DFT results

PBE run on Ga2BiLaO6 [R3] finished: ε_s = 42.8
PET-OMat-S (machine-learned potential) run on Ni3Co2Fe5 [P2/m], under uniaxial strain of +2% in the [010] direction finished: cell volume per atom = 11.3 Å³/atom
PET-OMat-S (machine-learned potential) run on LiNiMn2Sb2 [R3m] finished: incompressibility = 69 GPa
SevenNet-l3i5 (machine-learned potential) run on NaTiO2 [R-3m] finished: cell volume per atom = 13.2 Å³/atom
PBEsol run on Sn2PbCaO6 [P4mm] finished: ρ = 7.134 g/cm³, avg. NN distance r_NN = 2.120 Å, unit cell dimension a = 4.047 Å, unit cell dimension c = 8.255 Å, ⟨d_NN⟩ (Sn site, 6-fold coordination) = 2.047 Å
PBEsol run on Cu2KRbO4 [Amm2], (001) in-plane biaxial strain of -1.6% finished: E_strained − E_unstrained = 3.191 meV per atom, mean biaxial stress (tension positive) = -1.602 GPa
PBEsol run on ScTaCO [P-6m2] finished: theoretical band gap = 0.00 eV
revPBE run on B20 RuSi finished: incompressibility = 201 GPa
revPBE run on AlInScN3 [Imm2] finished: theoretical direct gap E_g,dir = 2.188 eV
PET-MAD-S 1.6 (machine-learned potential) run on ZrHfSrBaO6 [R-3m] finished: cell volume per atom = 14.4 Å³/atom
PBEsol run on Si5CGe4 [R3m], +2% uniaxial strain along [0001] finished: electronic DOS in a window of about ±0.2 eV centered on the Fermi energy = 0.106 states/eV per atom, E_strained − E_unstrained = 4.498 meV per atom, uniaxial stress σ (positive in tension) = 3.771 GPa
LDA run on Zr2HfCN2 [C2] finished: electronic DOS in a window of about ±0.4 eV centered on the Fermi energy = 0.275 states/eV per atom
MACE-MPA-0 (machine-learned potential) run on IrRu3 [P-6m2] finished: ΔH_f = -0.01 eV/atom
PBE+D3(BJ) run on W3MoTe8 [Pm], under uniaxial strain of -3.6% in the [100] direction (remark: doubtful: the cells may differ in a second way, such as a distortion that only some of them made, so their differences needn't come from the stated change) finished: unit cell dimension a = 6.077 Å, b-axis lattice constant = 3.510 Å, unit cell dimension c = 13.73 Å, ρ = 9.486 g/cm³, avg. NN distance r_NN = 2.734 Å, longest center-to-vertex distance in the Te coordination polyhedron = 2.798 Å
PET-MAD-S 1.6 (machine-learned potential) run on CdPbTe2 [Fd-3m] finished: relative energy vs. R-3m ordering = -0.105 meV per atom
PBE run on AlScN2 [Cm], (010) in-plane biaxial strain of -0.5% finished: theoretical direct gap E_g,dir = 3.345 eV